Computed values

Crystal, Space group, System, Functional, Remark, Result
"freestanding (100)-oriented HfO2 thin film 6 cation layers thick, cut from the ferroelectric orthorhombic Pca2_1 phase", -, "polar axis c, 1×2 cell, bare, doped with 1 N for O and 1 F for O per 51 Å² cell, dopants in the second cation layer", r2SCAN on r2SCAN+rVV10 geometries, the same calculation in r2SCAN+rVV10 missed its lab check; the doped film is only metastable; the doped film is only metastable with the dopants in the middle, segregation energy from the film's middle (negative if favorable) -0.124 eV per N
subsurface fluorine occupying an interstitial position in Si-terminated PtSi(011), -, "axes b < a < c, the most weakly bound atom of an adsorbed layer of 10.1 F atoms/nm² (8 per cell), with the others left on the surface, most stable site up to 2.37 Å deep", RPBE on rescaled rev-vdW-DF2 geometries, "the same calculation in rev-vdW-DF2 missed its lab check on pure metals; the layer reconstructs the surface, and other reconstructions may be lower; metastable, as a structure with a displaced host atom lies lower; reference state: metastable, as a structure with a displaced host atom lies lower", energy relative to F on the surface 3.27 eV
bare Rh(111), -, "reaction CCTBA → CO* + C11H10Co2O5* (dissociative adsorption), 0.99 nm² cell", RPBE//r2SCAN+rVV10, not checked against measurements; its electronic state is in doubt; other bonds change too; r2SCAN+rVV10's magnetism here may be an artefact, reaction energy (from the separated reactants to the product) -2.49 eV
α-As2Te3, "C2/m, monoclinic", "substitutional vanadium on the arsenic site, on the 4i site with 6 Te neighbours at a mean 2.87 Å, in the growth that favours it most, with chemical potentials relative to the elements of -1.64 eV for V and 0 eV for As", r2SCAN+rVV10 with HSE06 band edges, the defect may not keep this charge in a larger cell; not checked against measurements, formation energy with Fermi level at valence band top (charge +1) 0.40 eV
"Ru_2 on NH-terminated TiN(111), NH filling every site of the next N layer", -, "lowest form found, unreacted with the surface", r2SCAN+rVV10, this method missed its lab check; the intact adatom is only metastable; rests on an intact structure that is metastable against reacting with the surface; an idealized termination, binding energy per atom against isolated adatoms (positive if bound) -0.13 eV; energy to detach one atom as an isolated adatom -0.25 eV
zinc-blende Ge0.5Si0.5, -, "substitutional erbium on the germanium site, ordered model, charge +1, Er relaxed off the site, no free-carrier scattering", r2SCAN + T-matrix and Boltzmann transport, "this method missed its lab check on dopants that give free carriers; the real, disordered material conducts heat much less well; sensitive to a small gap between the defect's levels", threshold defect concentration (lowering the lattice thermal conductivity at 300 K by 10%) 7.3e+17 cm⁻³; threshold defect concentration (lowering the lattice thermal conductivity at 300 K by 50%) 1.4e+19 cm⁻³
"HfO2 in the tetragonal P42/nmc structure with La replacing 6.25% of the cations, charge-balanced by vacancies on 1.56% of the O sites", -, "clamped to the polar phase's (111) plane at +1% biaxial strain, in its own lowest orientation, one quasi-random Hf30La2O63 cell", HSE06 on r2SCAN+rVV10 geometries, "not checked against measurements; the tetragonal cell is distorted, and is tetragonal only on average", highest filled level relative to the polar Pca21 film's (aligned at the anions) -0.06 eV; lowest empty level relative to the polar Pca21 film's (aligned at the anions) 0.83 eV
elementary step Mo(CO)6* → Mo(CO)5* + CO* over Mo/Si-terminated MoSi2(110) (tetragonal phase), -, -, harmonic transition-state theory on optB88-vdW//rev-vdW-DF2, the same calculation in rev-vdW-DF2 missed its lab check on barriers; DFT didn't follow the whole path; the saddle is mainly another motion than the bond's breaking, log10 of the forward rate constant in s⁻¹ (200 °C) 9.1; log10 of the forward rate constant in s⁻¹ (300 °C) 9.7; log10 of the forward rate constant in s⁻¹ (400 °C) 10.1; log10 of the reaction probability per collision from the gas (300 °C) 0.0
α-quartz GeO2, P3121, "Ti on Ge's site, charge +1, spin 1/2, about C1 symmetry, nucleus: Ge with 4 O at 1.73 to 1.75 Å, 3.64 Å from the atom with the most spin", HSE06, "a lower, rearranged state exists; the isotropic part lacks core polarization", principal ⁷³Ge hyperfine value (smallest in size) 0.95 MHz; principal ⁷³Ge hyperfine value (middle in size) 1.10 MHz; principal ⁷³Ge hyperfine value (largest in size) 1.13 MHz
GaN(10-10) (clean surface), -, "Cl atom (bonded to Ta) of intact adsorbed TaCl5, coverage 1.01 per nm²", PBEsol ΔSCF on r2SCAN+rVV10 geometries, "not checked against measurements; partly dissociated, with a bond stretched by over 18%", "core-level Cl 2p3/2 binding-energy shift (relative to Cl bonded to Ta in gaseous TaCl5, a mean over 5 such atoms) -2.57 eV"
oxygen vacancy with an added sulfur atom near the interface of orthorhombic Hf0.5Zr0.5O2(100) deposited on amorphous SiO2, -, 0.3 Å into the orthorhombic Hf0.5Zr0.5O2 from interface 1, HSE06, one site in one model; shallow levels aren't counted; the passivant doesn't stay bonded at the defect; the defect moves or rebonds away from this site; includes a wider rearrangement of the stack; a more oxidized form may be more stable; a charge that is stable in HSE06 wasn't tried in r2SCAN; its depth differs with its charge, stable charge with the Fermi level at the VBM of orthorhombic Hf0.5Zr0.5O2 6 e; stable charge with the Fermi level at the CBM of orthorhombic Hf0.5Zr0.5O2 -1 e
Mg-for-Si substitution at the (112)[1-10] symmetric tilt grain boundary in WSi2 with the C11b structure, -, one solute atom per 0.82 nm², PBEsol, not checked against measurements, Rice-Wang change in the work of separation per solute atom (negative if embrittling) (solute at its most stable site on either fracture surface) -0.33 eV
bare β-Ga2O3(010), -, "etch step PF3(g) → F (on 2 Ga) + PF2 (on 1 Ga and 1 O), with the surface's Ga-O parted (PF3 breaking its P-F bond), 1.37 nm² cell", RPBE//r2SCAN+rVV10, "not checked against measurements; the path starts from an adduct; the saddle covers only a later part of the step; the surface is metastable, as it has a lower form", activation barrier (from the adsorbed state) 0.16 eV; transition-state energy (relative to the separated reactants) 0.06 eV
rutile TiO2, "P42/mnm, tetragonal", "substitutional molybdenum on the titanium site, charge -1, spin 3/2, about D2h symmetry, nucleus: Ti with 6 O at 1.90 to 2.01 Å, 2.95 Å from the atom with the most spin, mean of 2 alike", DD-PBE0 on HSE06 geometries, "hardly checked against measurements for such a metal; the orbital term is left out, and may be large", axial ⁴⁷Ti hyperfine coupling b (A∥ = a + 2b) -0.21 MHz
indium in place of an ruthenium atom in amorphous Ru37Ta37N26, -, mean over sites, PBEsol on r2SCAN geometries, not checked against measurements; a learned potential made the glass; only 1 site gave a value; sites were chosen for an easy hop of the host's atom, binding energy to a neighbouring Ru vacancy (positive if they attract) -0.32 eV
gaseous Se(vinyl)2, -, name: divinylselenium, binary-encounter-Bethe (BEB) theory on G0W0 levels//ωB97X-D3(BJ), not checked against measurements, total electron-impact ionization cross section at 70 eV 14.9 Å²; total electron-impact ionization cross section at 100 eV 14.2 Å²; total electron-impact ionization cross section at 200 eV 10.9 Å²; total electron-impact ionization cross section at 500 eV 6.21 Å²; total electron-impact ionization cross section at 1000 eV 3.72 Å²
"α-Al2O3(1-102), hydroxylated with 4.1 singly coordinated (terminal) OH and 4.1 bridging OH per nm²", -, "ordered monolayer of the aminosilane C14H16F17NSi (O-H* + R-SiMe2(NMe2) → O-SiMe2R* + HNMe2, R = 1H,1H,2H,2H-perfluorodecyl)", rev-vdW-DF2, this kind of calculation missed its lab check, packing density with the lowest energy per molecule (out of 2.05 and 2.74) 2.05 molecules/nm²
reaction AlH(EtCp)* → Al(EtCp)* + H* on Al/Ru-terminated RuAl(110), -, -, harmonic transition-state theory on optB88-vdW//rev-vdW-DF2, "the same calculation in rev-vdW-DF2 missed its lab check on barriers; no saddle, as the path falls straight to the products", "log10 of the backward rate constant in s⁻¹ (300 °C, per site at unit coverages) 11.3"
amorphous In-Zn oxide (In:Zn = 1:2), -, "O atom (bonded to 3 In and 1 Zn; 2.43 Å from the defect) at an O vacancy with one H 2.9 Å away (charge -1; as H on metal; the missing O was bonded to 1 In and 3 Zn; the metals nearest to the vacant site are Zn at 1.5 Å, Zn at 1.6 Å, Zn at 1.9 Å, In at 2.7 Å and In at 2.9 Å)", LAK on r2SCAN geometries, "such values missed their lab check; a learned potential made the glass; metals trap two of the electrons, and in HSE06 such forms are almost never as stable as charge +1; the sign means little, as η is near 1", quadrupole coupling C_Q of ¹⁷O -1.46 MHz
"GaMe3 adsorbed on hydroxylated monoclinic ZrO2(001), with 7.5 bridging OH per nm²", -, "coverage 0.93 per nm², intact", r2SCAN+rVV10, not checked against measurements, adsorption energy (negative if bound) -1.14 eV
a-In-Zn-O (cation ratio In:Zn = 1:3), -, "O atom (bonded to 1 In and 3 Zn; to 1 In and 2 Zn without the defect; 2.74 Å from the defect) at an O vacancy (charge 0; the missing O was bonded to 4 Zn; nearest metals Zn at 1.6 Å, Zn at 1.8 Å, Zn at 1.9 Å, Zn at 2.1 Å and Zn at 3.5 Å)", LAK on r2SCAN geometries, such values missed their lab check; a learned potential made the glass, quadrupole coupling C_Q of ¹⁷O 4.91 MHz
4H-SiC, P63mc, "F on C's site next to Ge on Si's site, in its lowest form at each charge", DD-r2SCAN, not checked against measurements, transition level above valence band (+1/0) 2.99 eV; pressure coefficient of the transition level's height above the valence band (+1/0) 12 meV/GPa; pressure coefficient of the transition level's depth below the conduction band (+1/0) -9 meV/GPa
interstitial Sn in amorphous Ru46W28N26, -, "relaxed from the largest voids, mean over sites", RPBE on r2SCAN geometries, not checked against measurements; a learned potential made the glass, solution energy (against bulk Sn) 0.68 eV
gas-phase protolysis Cu(iPr-amd) + HN(CH3)2 → Cu(N(CH3)2) + HiPr-amd, -, "HiPr-amd: N,N'-diisopropylacetamidine, iPr-amd: N,N'-diisopropylacetamidinate", r2SCAN-D4//ωB97X-D3(BJ), the same calculation in ωB97M-V missed its lab check on transition metals' reaction enthalpies, reaction enthalpy at 298 K 68.4 kJ/mol
"MoO2Br2* on B-precovered Mo(110), 23.2 B nm⁻²", -, 1.12 nm² cell, r2SCAN+rVV10//rev-vdW-DF2, the same calculation in rev-vdW-DF2 missed its lab check on clean surfaces; a ligand has nearly left the adsorbed molecule; it may split as it lands, change in adsorption energy from the clean surface (positive if weaker) 3.94 eV
amorphous Ga-Zn oxide (Ga:Zn = 2:1), -, "O atom (bonded to 3 Ga at 1.80 to 1.97 Å), defect-free, quenched sample 5", LAK on r2SCAN geometries, such values missed their lab check; a learned potential made the glass, quadrupole coupling C_Q of ¹⁷O 5.45 MHz
amorphous In-Ga oxide (In:Ga = 1:1), -, "In atom (bonded to 6 O; 2.66 Å from the defect) at interstitial H (charge +1; as a hydroxyl; nearest metals In at 2.5 Å, In at 2.6 Å, In at 2.7 Å, Ga at 2.8 Å and Ga at 2.8 Å)", LAK on r2SCAN geometries, "such values missed their lab check, which had only other elements; a learned potential made the glass; includes a lasting rearrangement of the glass", quadrupole coupling C_Q of ¹¹⁵In -148 MHz
diamond-cubic Ge, "Fd-3m, cubic", "boron-silicon pair (B_Ge–Si_Ge), at the measured lattice, charge -1, C3v symmetry, local vibrational mode: the 2nd highest of 4, 2-fold degenerate", r2SCAN, -, share of the mode's kinetic energy (on the defect's B) 0.92; share of the mode's kinetic energy (on the defect's Si) 0.02
H2O(ads) → OH(ads) + H(ads) on Me-amd-precovered (2.4 nm⁻²) Ru(10-15), -, "1.69 nm² cell, Me-amd: N,N'-dimethylacetamidinate", r2SCAN+rVV10//rev-vdW-DF2, not checked against measurements, reaction energy (each species adsorbed separately) -0.78 eV
SiHCl3* dissociation into SiCl3* and H* on Si-terminated TaSi2(10-12) with 6.5 preadsorbed I atoms per nm², -, 1.53 nm² cell, harmonic transition-state theory on optB88-vdW//rev-vdW-DF2, "the same calculation in rev-vdW-DF2 missed its lab check on clean surfaces' barriers; the barrier may be too high, as the path starts above the reactants' lowest state; the surface itself rearranges; the layer rearranges into a higher form than its reference, and a lower one may exist; the search may have missed a lower arrangement of the layer; may be too fast, as any rise to the separated fragments isn't counted", "log10 of the reaction probability per collision from the gas (300 °C, if the layer doesn't block it) -28.0"
the reaction AlH3(N(CH3)3)* → AlH3* + N(CH3)3* on Ir(111) precovered with 2.5 Me-amd per nm², -, "1.61 nm² cell, Me-amd: N,N'-dimethylacetamidinate", r2SCAN+rVV10//rev-vdW-DF2, "the same calculation in rev-vdW-DF2 missed its lab check on clean surfaces' barriers; the barrier may be too high, as the path starts above the reactants' lowest state; the clean surface's cell may differ in width; the clean surface's value is doubtful", "energy of the transition state less that on the clean surface, both relative to the gas 0.73 eV"
low-cristobalite SiO2(101) (single-silanol coverage: 4.9 nm⁻²), -, "band of the rock of CH2 bonded to C and Zn (mixed with the motion of the slab's own bonds; one mode per cell) at the reacting site after the step O-SiMe3* + ZnEt2 → O-ZnEt* + SiMe3Et (earlier: SiMe3(NMe2) binds at O-H and loses NMe2 as HNMe2), 1.6 nm² cell", rev-vdW-DF2, "such values missed their lab check in r2SCAN+rVV10; the product may have lower forms; less sure, as it couples to atoms that were held", harmonic wavenumber 636 cm-1